First-principles data

CaPb3 in Pm-3m, on the lattice of LaPb3 by LDA => theoretical band gap 0.00 eV; vs measured: unstrained CaPb3 (L1_2, Pm-3m): band gap = 0 eV (a metal, no gap)
RuP2 in Pnnm, constrained to the RuAs2 lattice by HSE06 => theoretical band gap 1.28 eV; vs measured: unstrained RuP2 (Pnnm): optical gap = 1.0 eV (298 K, approximate, sintered sample, diffuse reflectance)
GaP by GW (G₀W₀@PBE) => theoretical band gap 2.06 eV; vs measured: band gap = 2.25 eV (p-type)
LaLiSi3 in I4mm, constrained to the LaRhSi3 lattice by PBEsol => theoretical band gap 0.00 eV